[EAM (force field)] intermetallic FeCoPtNi in Pmmm, +5.4% shear strain between [001] and [010]: E_strained − E_unstrained = 9.378 meV per atom, shear stress σs = 4.790 GPa